| crystal | system | theory | remark | distance from Ru to its nearest bonded H neighbour [Å] | distance from Ru to its farthest bonded H neighbor [Å] | shortest Ru–Ru bond length [Å] | longest Ru–Ru bond length [Å] | substrate–adsorbate bond distance d(Ru–O) [Å] |
|---|---|---|---|---|---|---|---|---|
| Ru(0001) surface with a monolayer of hydrogen adsorbed at fcc hollow sites | surface Ru atom (bonded to 3 H and 9 Ru, and to O of the adsorbate; 0.1 Å above the adsorbate-free surface's top heavy atom; one of 2 alike) beside intact adsorbed RuO4, coverage 0.99 per nm² | r2SCAN+rVV10 | at best metastable, as a reacted form is lower | 1.80 | 2.01 | 2.66 | 2.78 | 2.18 |